Calculated properties

compound  system  functional  Hirshfeld spin population ρ_spin of each single-atom H substituent on the central Mo
gaseous Mo(iPrCp)2H2⁺  doublet, cation of: dihydridobis(isopropylcyclopentadienyl)molybdenum  ωB97X-D3(BJ)  0.01